Calculated properties

formula  symmetry  system  functional  remark  net spin magnetic moment per cell [μ_B]  highest spin moment of any atom [μ_B]
orthorhombic SrV3O7  Pmmn  gold replacing vanadium (10-fold site), Au doping level: 8.33%  DFT-r2SCAN  doubtful  6  0.753
monoclinic ZrS3  P21/m  silver replacing zirconium, Ag doping level: 25%  r2SCAN+D3(BJ)  doubtful: the moment doesn't fit the electron count, so bands are partly filled on this k-mesh  0.537  0.105